According to r2SCAN, MnMo₂TiV₄ (Pmmn, No. 59) (2 + 2 superlattice) has a mean distance from Mn to its 14 nearest neighbours of 2.756 Å.